formula & space group & method & result \\
\hline
V$_{4}$AuSnC$_{2}$ & P$\bar{6}$m2, #187 & r²SCAN & EFG tensor eigenvalue V$_{zz}$ for Au -23.4 ×10²¹ V/m²; asymmetry parameter of the electric field gradient at Au 0.04; Au quadrupolar coupling magnitude 309 MHz; Au NQR frequency ν$_{NQR}$ (highest line) 155 MHz \\
KOsF$_{8}$ & P4/nmm, #129 & r²SCAN & EFG tensor eigenvalue V$_{zz}$ for Os -19.4 ×10²¹ V/m²; asymmetry parameter of the electric field gradient at Os 0.00 \\
Pd4AuZn3 & P4/mmm & r²SCAN & EFG tensor eigenvalue V$_{zz}$ for Au -9.69 ×10²¹ V/m²; asymmetry parameter of the electric field gradient at Au 0.00 \\
MoPt3 & Pmmn & r²SCAN & EFG tensor eigenvalue V$_{zz}$ for Mo -0.65 ×10²¹ V/m²; asymmetry parameter of the electric field gradient at Mo 0.46; Mo quadrupolar coupling magnitude 0.344 MHz; Mo NQR frequency ν$_{NQR}$ (highest line) 0.099 MHz \\
Y$_{3}$Ir$_{2}$AuZn$_{3}$ & P$\bar{6}$2m, #189 & r²SCAN & EFG tensor eigenvalue V$_{zz}$ for Ir 23.6 ×10²¹ V/m²; asymmetry parameter of the electric field gradient at Ir 0.00; Ir quadrupolar coupling magnitude 466 MHz; Ir NQR frequency ν$_{NQR}$ (highest line) 233 MHz \\
MnOsSb$_{2}$O$_{6}$ & P2$_{1}$/c, #14 & r²SCAN+U & EFG tensor eigenvalue V$_{zz}$ for Os -15.7 ×10²¹ V/m²; asymmetry parameter of the electric field gradient at Os 0.92 \\
BaCaMg2Ni & P4/mmm & r²SCAN & EFG tensor eigenvalue V$_{zz}$ for Ba -2.46 ×10²¹ V/m²; asymmetry parameter of the electric field gradient at Ba 0.00; Ba quadrupolar coupling magnitude 14.0 MHz; Ba NQR frequency ν$_{NQR}$ (highest line) 7.02 MHz \\
FeRh5Pt2 & I4/mmm & r²SCAN & EFG tensor eigenvalue V$_{zz}$ for Pt 2.58 ×10²¹ V/m²; asymmetry parameter of the electric field gradient at Pt 0.00 \\
CaPtInGa & C2/m & r²SCAN & EFG tensor eigenvalue V$_{zz}$ for Pt 11.2 ×10²¹ V/m²; asymmetry parameter of the electric field gradient at Pt 0.78 \\
Y$_{5}$AuZn$_{2}$ & I4/mcm, #140 & r²SCAN & EFG tensor eigenvalue V$_{zz}$ for Au -1.73 ×10²¹ V/m²; asymmetry parameter of the electric field gradient at Au 0.00; Au quadrupolar coupling magnitude 22.9 MHz; Au NQR frequency ν$_{NQR}$ (highest line) 11.5 MHz \\
Ba$_{6}$IrPt$_{2}$Au & R3, #146 & r²SCAN & EFG tensor eigenvalue V$_{zz}$ for Ir -4.51 ×10²¹ V/m²; asymmetry parameter of the electric field gradient at Ir 0.00; Ir quadrupolar coupling magnitude 89.0 MHz; Ir NQR frequency ν$_{NQR}$ (highest line) 44.5 MHz; EFG tensor eigenvalue V$_{zz}$ for Au -8.05 ×10²¹ V/m²; asymmetry parameter of the electric field gradient at Au 0.00 \\
Y$_{4}$AuTeS$_{2}$ & P2/m, #10 & r²SCAN & EFG tensor eigenvalue V$_{zz}$ for Au -31.2 ×10²¹ V/m²; asymmetry parameter of the electric field gradient at Au 0.15; Au quadrupolar coupling magnitude 412 MHz; Au NQR frequency ν$_{NQR}$ (highest line) 207 MHz \\